{"formula": "Nb2HfN", "sg": "P4/nmm, tetragonal", "xc": "HSE", "G_Hill [GPa]": 67.93, "polycrystalline Young's modulus (Hill) [GPa]": 184.1, "single-crystal elastic constant C11 [GPa]": 301.6, "single-crystal elastic constant C12 [GPa]": 157.8, "single-crystal elastic constant C13 [GPa]": 161.3, "single-crystal elastic constant C33 [GPa]": 344.8}
{"formula": "ZnMgSi", "sg": "P63/mmc, hexagonal", "xc": "PET-OMat-S (machine-learned potential)", "G_Hill [GPa]": 34.85, "polycrystalline Young's modulus (Hill) [GPa]": 88.13, "single-crystal elastic constant C11 [GPa]": 157.7, "single-crystal elastic constant C12 [GPa]": 77.85, "single-crystal elastic constant C13 [GPa]": 13.46, "single-crystal elastic constant C33 [GPa]": 87.22}
{"formula": "CdAg6Mg5", "sg": "Immm, orthorhombic", "xc": "PET-MAD-S 1.6 (machine-learned potential)", "G_Hill [GPa]": 28.57, "polycrystalline Young's modulus (Hill) [GPa]": 75.13, "ν_VRH": 0.315, "longitudinal sound velocity vl (polycrystalline) [km s⁻¹]": 3.962, "polycrystalline transverse sound velocity [km s⁻¹]": 2.060, "θD from elastic constants [K]": 261.4}
{"formula": "WScB2", "sg": "Amm2, orthorhombic", "xc": "PET-OMat-S (machine-learned potential)", "G_Hill [GPa]": 173.1, "polycrystalline Young's modulus (Hill) [GPa]": 403.1, "ν_VRH": 0.165, "longitudinal sound velocity vl (polycrystalline) [km s⁻¹]": 6.893, "polycrystalline transverse sound velocity [km s⁻¹]": 4.368, "θD from elastic constants [K]": 634.5}
{"formula": "Au2TlNaI4", "sg": "I222, orthorhombic", "xc": "PET-OMAD-S (machine-learned potential)", "remark": "doubtful: it relaxed to a cell whose proportions differ from the given one's by over 8%", "G_Hill [GPa]": 5.03, "polycrystalline Young's modulus (Hill) [GPa]": 13.41, "ν_VRH": 0.333, "longitudinal sound velocity vl (polycrystalline) [km s⁻¹]": 1.737, "polycrystalline transverse sound velocity [km s⁻¹]": 0.870, "θD from elastic constants [K]": 88.61}
{"formula": "Sc2AsBi", "sg": "P4/mmm", "xc": "MACE-MPA-0 (machine-learned potential)", "G_Hill [GPa]": 43.21, "polycrystalline Young's modulus (Hill) [GPa]": 107.5, "single-crystal elastic constant C11 [GPa]": 123.8, "single-crystal elastic constant C12 [GPa]": 57.48, "single-crystal elastic constant C13 [GPa]": 28.02, "single-crystal elastic constant C33 [GPa]": 154.3}
{"formula": "MgBa2SeO6", "sg": "Fm-3m, cubic", "xc": "GGA-PBEsol", "G_Hill [GPa]": 80.83, "polycrystalline Young's modulus (Hill) [GPa]": 200.7, "single-crystal elastic constant C11 [GPa]": 203.5, "single-crystal elastic constant C12 [GPa]": 92.52, "single-crystal elastic constant C44 [GPa]": 104.0}
{"formula": "Cu2NiCo", "sg": "P-6m2, hexagonal", "xc": "SevenNet-l3i5 (machine-learned potential)", "G_Hill [GPa]": 59.95, "polycrystalline Young's modulus (Hill) [GPa]": 162.6, "single-crystal elastic constant C11 [GPa]": 282.0, "single-crystal elastic constant C12 [GPa]": 164.2, "single-crystal elastic constant C13 [GPa]": 117.2, "single-crystal elastic constant C33 [GPa]": 334.6}
{"formula": "Ag3V", "sg": "Pm-3m, cubic", "xc": "PET-OMat-S (machine-learned potential)", "G_Hill [GPa]": 22.81, "polycrystalline Young's modulus (Hill) [GPa]": 63.41, "single-crystal elastic constant C11 [GPa]": 107.0, "single-crystal elastic constant C12 [GPa]": 90.74, "single-crystal elastic constant C44 [GPa]": 44.04, "ν_VRH": 0.390}
{"formula": "Ni3Pt3Mn2", "sg": "Cm, monoclinic", "xc": "PET-OMat-S (machine-learned potential)", "remark": "not the ground state", "G_Hill [GPa]": 61.51, "polycrystalline Young's modulus (Hill) [GPa]": 163.9, "ν_VRH": 0.332, "longitudinal sound velocity vl (polycrystalline) [km s⁻¹]": 4.266, "polycrystalline transverse sound velocity [km s⁻¹]": 2.139, "θD from elastic constants [K]": 300.4}
{"formula": "CBr2OS", "sg": "P21/c", "case": "on the lattice of CCl2OS", "xc": "SevenNet-l3i5+D3(BJ) (machine-learned potential)", "remark": "doubtful: it relaxed to a cell whose proportions differ from the given one's by over 8%", "G_Hill [GPa]": 5.64, "polycrystalline Young's modulus (Hill) [GPa]": 14.55, "ν_VRH": 0.289}
{"formula": "Cd2Zn4Mo", "sg": "I4/mmm, tetragonal", "xc": "r²SCAN", "G_Hill [GPa]": 45.67, "polycrystalline Young's modulus (Hill) [GPa]": 118.3, "single-crystal elastic constant C11 [GPa]": 171.8, "single-crystal elastic constant C12 [GPa]": 39.03, "single-crystal elastic constant C13 [GPa]": 79.44, "single-crystal elastic constant C33 [GPa]": 128.6}
{"formula": "HfSn4S4Se6", "sg": "P3m1", "xc": "PET-OMat-S+D3(BJ) (machine-learned potential)", "G_Hill [GPa]": 18.45, "polycrystalline Young's modulus (Hill) [GPa]": 46.06, "single-crystal elastic constant C11 [GPa]": 108.4, "single-crystal elastic constant C12 [GPa]": 31.39, "single-crystal elastic constant C13 [GPa]": 12.30, "single-crystal elastic constant C33 [GPa]": 23.77}
{"formula": "Al2Cu2AgPt3", "sg": "Pmmm, orthorhombic", "xc": "MACE-MPA-0 (machine-learned potential)", "G_Hill [GPa]": 63.43, "polycrystalline Young's modulus (Hill) [GPa]": 169.6, "ν_VRH": 0.337, "longitudinal sound velocity vl (polycrystalline) [km s⁻¹]": 4.516, "polycrystalline transverse sound velocity [km s⁻¹]": 2.241, "θD from elastic constants [K]": 308.0}
{"formula": "PbBeMgGeAs4", "sg": "C2, monoclinic", "xc": "PET-MAD-S 1.6+D3(BJ) (machine-learned potential)", "G_Hill [GPa]": 30.69, "polycrystalline Young's modulus (Hill) [GPa]": 78.49, "ν_VRH": 0.279, "longitudinal sound velocity vl (polycrystalline) [km s⁻¹]": 4.322, "polycrystalline transverse sound velocity [km s⁻¹]": 2.394, "θD from elastic constants [K]": 276.2}
{"formula": "Al3Pd4La2Si", "sg": "P-4m2, tetragonal", "xc": "r²SCAN", "G_Hill [GPa]": 20.36, "polycrystalline Young's modulus (Hill) [GPa]": 57.47, "single-crystal elastic constant C11 [GPa]": 159.2, "single-crystal elastic constant C12 [GPa]": 58.68, "single-crystal elastic constant C13 [GPa]": 103.0, "single-crystal elastic constant C33 [GPa]": 126.4}
{"formula": "ScZr2Mg2", "sg": "I4/mmm, tetragonal", "xc": "SevenNet-0 (machine-learned potential)", "remark": "doubtful: it relaxed to a cell whose proportions differ from the given one's by over 8%", "G_Hill [GPa]": 10.73, "polycrystalline Young's modulus (Hill) [GPa]": 30.56, "single-crystal elastic constant C11 [GPa]": 74.32, "single-crystal elastic constant C12 [GPa]": 56.53, "single-crystal elastic constant C13 [GPa]": 64.74, "single-crystal elastic constant C33 [GPa]": 94.84}
{"formula": "Ag4LaLi3", "sg": "R-3m, rhombohedral", "xc": "PET-OMAD-S (machine-learned potential)", "G_Hill [GPa]": 11.78, "polycrystalline Young's modulus (Hill) [GPa]": 32.35, "single-crystal elastic constant C11 [GPa]": 66.67, "single-crystal elastic constant C12 [GPa]": 29.96, "single-crystal elastic constant C13 [GPa]": 30.68, "single-crystal elastic constant C33 [GPa]": 66.19}
{"formula": "ordered Si0.125Ge0.875P2", "sg": "R-3, rhombohedral", "xc": "PET-OMat-S (machine-learned potential)", "G_Hill [GPa]": 49.63, "polycrystalline Young's modulus (Hill) [GPa]": 118.4, "single-crystal elastic constant C11 [GPa]": 131.3, "single-crystal elastic constant C12 [GPa]": 32.23, "single-crystal elastic constant C13 [GPa]": 28.94, "single-crystal elastic constant C33 [GPa]": 134.4}
{"formula": "Co5Rh", "sg": "P-62m, hexagonal", "xc": "GGA-PBEsol", "G_Hill [GPa]": 113.3, "polycrystalline Young's modulus (Hill) [GPa]": 293.9, "single-crystal elastic constant C11 [GPa]": 396.4, "single-crystal elastic constant C12 [GPa]": 190.3, "single-crystal elastic constant C13 [GPa]": 136.9, "single-crystal elastic constant C33 [GPa]": 445.3}
{"formula": "Bi2VZr3Sc3", "sg": "P-62m, hexagonal", "xc": "PET-OMat-S (machine-learned potential)", "G_Hill [GPa]": 40.46, "polycrystalline Young's modulus (Hill) [GPa]": 103.0, "single-crystal elastic constant C11 [GPa]": 127.4, "single-crystal elastic constant C12 [GPa]": 55.41, "single-crystal elastic constant C13 [GPa]": 53.91, "single-crystal elastic constant C33 [GPa]": 104.4}
{"formula": "TaLiO2", "sg": "P63/mmc, hexagonal", "xc": "LDA", "G_Hill [GPa]": 122.0, "polycrystalline Young's modulus (Hill) [GPa]": 299.6, "single-crystal elastic constant C11 [GPa]": 503.6, "single-crystal elastic constant C12 [GPa]": 127.0, "single-crystal elastic constant C13 [GPa]": 54.51}
{"formula": "AgPdZr", "sg": "I4mm, tetragonal", "xc": "MACE-MPA-0 (machine-learned potential)", "G_Hill [GPa]": 48.14, "polycrystalline Young's modulus (Hill) [GPa]": 129.1, "single-crystal elastic constant C11 [GPa]": 154.2, "single-crystal elastic constant C12 [GPa]": 129.4, "single-crystal elastic constant C13 [GPa]": 99.07, "single-crystal elastic constant C33 [GPa]": 267.7}
{"formula": "ZrSrSeO6", "sg": "P312, trigonal", "xc": "PET-OMat-S (machine-learned potential)", "G_Hill [GPa]": 43.69, "polycrystalline Young's modulus (Hill) [GPa]": 112.8, "single-crystal elastic constant C11 [GPa]": 209.6, "single-crystal elastic constant C12 [GPa]": 103.8, "single-crystal elastic constant C13 [GPa]": 43.16, "single-crystal elastic constant C33 [GPa]": 97.76}
{"formula": "Al3BAs4", "sg": "Cm, monoclinic", "case": "fixed Ga3BAs4 cell", "xc": "GFN1-xTB (tight binding)", "G_Hill [GPa]": 31.30, "polycrystalline Young's modulus (Hill) [GPa]": 77.90, "ν_VRH": 0.244, "longitudinal sound velocity vl (polycrystalline) [km s⁻¹]": 4.891, "polycrystalline transverse sound velocity [km s⁻¹]": 2.845, "θD from elastic constants [K]": 340.6}
{"formula": "Al4Mo3", "sg": "I4/mmm, tetragonal", "xc": "PET-OMAD-S (machine-learned potential)", "G_Hill [GPa]": 43.80, "polycrystalline Young's modulus (Hill) [GPa]": 120.2, "single-crystal elastic constant C11 [GPa]": 179.4, "single-crystal elastic constant C12 [GPa]": 172.4, "single-crystal elastic constant C13 [GPa]": 123.0, "single-crystal elastic constant C33 [GPa]": 215.1}
{"formula": "NbGaF8", "sg": "Cmmm, orthorhombic", "xc": "PET-MAD-S 1.6+D3(BJ) (machine-learned potential)", "G_Hill [GPa]": 33.71, "polycrystalline Young's modulus (Hill) [GPa]": 79.50, "ν_VRH": 0.179, "longitudinal sound velocity vl (polycrystalline) [km s⁻¹]": 4.513, "polycrystalline transverse sound velocity [km s⁻¹]": 2.822, "θD from elastic constants [K]": 400.5}
{"formula": "ScKFr2Cl6", "sg": "Fm-3m, cubic", "xc": "PET-MAD-S 1.6 (machine-learned potential)", "G_Hill [GPa]": 9.55, "polycrystalline Young's modulus (Hill) [GPa]": 24.66, "single-crystal elastic constant C11 [GPa]": 45.01, "single-crystal elastic constant C12 [GPa]": 6.94, "single-crystal elastic constant C44 [GPa]": 5.79, "ν_VRH": 0.291}
{"formula": "Cd5HgSe3Te3", "sg": "Pm, monoclinic", "xc": "SevenNet-0 (machine-learned potential)", "G_Hill [GPa]": 10.00, "polycrystalline Young's modulus (Hill) [GPa]": 27.51, "ν_VRH": 0.376, "longitudinal sound velocity vl (polycrystalline) [km s⁻¹]": 2.958, "polycrystalline transverse sound velocity [km s⁻¹]": 1.318, "θD from elastic constants [K]": 137.7}
{"formula": "Cs2Cd2AsBi", "sg": "P4mm, tetragonal", "xc": "PET-OMAD-S (machine-learned potential)", "G_Hill [GPa]": 12.12, "polycrystalline Young's modulus (Hill) [GPa]": 29.92, "single-crystal elastic constant C11 [GPa]": 41.07, "single-crystal elastic constant C12 [GPa]": 8.35, "single-crystal elastic constant C13 [GPa]": 12.07, "single-crystal elastic constant C33 [GPa]": 24.93}
{"formula": "AgAlSTe", "sg": "P1", "case": "P1 order with 58% unlike pairs", "xc": "SevenNet-l3i5 (machine-learned potential)", "G_Hill [GPa]": 14.84, "polycrystalline Young's modulus (Hill) [GPa]": 40.20, "highest zone-center phonon frequency of the computed cell [cm-1]": 404.3, "E − E(I212121 ordering) [meV atom⁻¹]": -1.411, "ν_VRH": 0.354, "longitudinal sound velocity vl (polycrystalline) [km s⁻¹]": 3.758}
{"formula": "ScHg2CuSe4", "sg": "Cm, monoclinic", "xc": "PET-OMAD-S (machine-learned potential)", "G_Hill [GPa]": 12.32, "polycrystalline Young's modulus (Hill) [GPa]": 34.26, "ν_VRH": 0.390, "longitudinal sound velocity vl (polycrystalline) [km s⁻¹]": 3.212, "polycrystalline transverse sound velocity [km s⁻¹]": 1.363, "θD from elastic constants [K]": 155.2}